r²SCAN gives Pd solute at the Σ5(310)[001] STGB in bcc Mo (substituting on the most open Mo site, one solute atom per 0.78 nm²) (remark: this method missed its lab check) a dopant or impurity segregation energy, bulk Mo substitutional site as zero (negative if trapped) of -0.82 eV.
HSE predicts that cobalt on the silicon site in zinc blende GeSi (an ordered alloy, charge -2, spin 3/2, about Td symmetry, nucleus: Si with 4 Ge at 2.39 to 2.40 Å, 7.86 Å from the atom with the most spin, mean of 12 alike) has a ∫(ρ↑ − ρ↓) dV over the atom's Voronoi cell of 0.005 electrons, a PAW-sphere s spin population of the atom of 0.001 electrons and a p-projected spin magnetization within the atom's PAW sphere of 0.002 electrons.
DD-PBE0 on HSE06 geometries gives B on N's site next to Mg on B's site in h-BN in P63/mmc (at the measured lattice, charge +2, spin 1/2, about Cs symmetry, nucleus: N with 3 B at 1.45 to 1.49 Å, 3.11 Å from the atom with the most spin, mean of 2 alike) an isotropic part of the nitrogen-14 hyperfine tensor of 0.97 MHz, a dipolar hyperfine coupling T of ¹⁴N (A∥ = A_iso + 2T) of 1.41 MHz, a ¹⁴N quadrupole coupling constant e²qQ/h of 0.97 MHz and a ∫(ρ↑ − ρ↓) dV over the atom's Voronoi cell of 0.025 electrons.
r2SCAN+rVV10 gives the reaction N2H4(g) + H* → N2H3* + H2(g) (exchange with a surface group; the molecule's H atom bonds to the surface group's H atom, and the rest of the molecule stays on the surface) at a surface Ga atom on otherwise clean GaN(10-10) surface (1.32 nm² cell) (remark: not checked against measurements) a transition state energy with respect to the isolated reactants of -0.21 eV and a reverse reaction barrier relative to the adsorbed product state of 0.54 eV.
ωB97M-V/SMD//B3LYP-D4 with no outer waters gives aqueous [SiO2(C6H5O3)(OH)]²⁻ (tetrahedral, singlet, ligand bound by 1 phenolic O; ligand, in any protonation state: maltolate) an energy of the highest occupied molecular orbital of -8.534 eV, a lowest virtual orbital energy εL (possibly a diffuse state) of 0.927 eV, an implicit solvation energy of -974.1 kJ mol⁻¹ and a μ (center-of-mass origin) of 23.81 D.
ωB97M-V/SMD//B3LYP-D4 gives the first transition state for Si–O bond cleavage in Si(OH)2F-OSi(OH)3 (SiO2 cluster model) by HF in water (no further explicit waters, etchant at 1 mol/L, associative path; at this point: Si-F forms and H transfer) a Wiberg bond order (WBO) of the silicon–oxygen bond to the leaving group of 0.78, an intrinsic atomic orbital (IAO) charge on the Si center of 2.03 e, a leaving O atom charge (IAO) of -1.01 e and a Si-F WBO (bond being formed) of 0.17.
HSE06 ΔSCF on r2SCAN geometries gives the yttrium–vacancy complex (Y_Ca–V_Ca) in cubic calcium difluoride (charge -1, atom: F with 3 Ca at 2.25 Å, 2.6 Å from the defect) (remark: such values missed their lab check, which had only other elements) a F 1s core-level shift (CLS) referenced to the ideal bulk crystal of -1.24 eV.
r2SCAN+rVV10 gives a zero-bias junction of w-Ga0.67Sc0.33N(0001) with Ni-terminated NiAl(001) on both sides (8 cation planes thick, ordered alloy with zigzag chains of the rarer cation, CsCl-type NiAl strained to fit the film, abrupt single-domain model) (remark: the same calculation in HSE06 missed its lab check) an electron barrier height for polarization directed away from the interface of 2.01 eV, a conduction-band offset from the electrode Fermi level (P toward the interface) of 1.60 eV, a hole SBH at the interface on the tail side of the polarization vector of 1.46 eV and a φBp at the interface where P points from the film into the electrode of 1.87 eV.
rev-vdW-DF2//r2SCAN+rVV10 gives the reaction SiHCl3(g) → SiCl3* + H* (dissociative adsorption; SiCl3 goes to the Sn atom and H to the Ge atom) at the two atoms of one dimer (bare Ge and bare Sn) on clean germanium (001) surface with a 2×1 reconstruction (2.56 nm² cell) (remark: r2SCAN+rVV10 missed its lab check on barriers) an energy barrier measured from the adsorbed state of 0.85 eV, a transition state energy with respect to the isolated reactants of 0.46 eV, a reverse barrier of 1.53 eV and an effective energy barrier (largest climb from any state to any later state on the path) of 0.85 eV.
LAK on r2SCAN geometries predicts that an O atom (bonded to 1 In and 2 Ga; 3.57 Å from the defect) at an O vacancy with one H 2.4 Å away (charge -1; as H on metal; the missing O was bonded to 1 In, 1 Ga and 2 Zn; the metals nearest to the vacant site are Zn at 1.5 Å, Zn at 1.6 Å, In at 2.0 Å, Ga at 3.0 Å and Ga at 3.6 Å) in amorphous In-Ga-Zn oxide (In:Ga:Zn = 1:1:2) (remark: such values missed their lab check; a learned potential made the glass; it may ionize in a larger cell; metals trap two of the electrons, and in HSE06 such forms are almost never as stable as charge +1; includes a lasting rearrangement of the glass) has a ¹⁷O C_Q of 3.70 MHz.
LC-ωPBE-D3(BJ)/SMD//B3LYP-D4 with no outer waters and a literature proton hydration energy predicts that the formation of neutral [LaF2(OH)(H2O)5] and H⁺ from the [LaF2(H2O)6]⁺ cation in water (remark: the same calculation in ωB97M-V/SMD missed its lab check; the method's mean absolute error on like measurements is 4.1 log units) has a −log₁₀ Ka (T = 25 °C) of 18.2.
PBEsol ΔSCF on r2SCAN+rVV10 geometries gives a surface Pd atom (bonded to H and 9 Pd; level with the adsorbate-free surface's top heavy atom; one of 3 alike) beside reacted HBr (split into Br (on Pd) and H (on Pd)) on clean Pd(111) surface (coverage 0.95 per nm²) (remark: other products may be lower) a Pd 3d5/2 binding energy (referenced to the Fermi level, calibrated to one measured line) of 335.01 eV and a ΔEB(Pd 3d5/2) relative to the substrate line of -0.07 eV.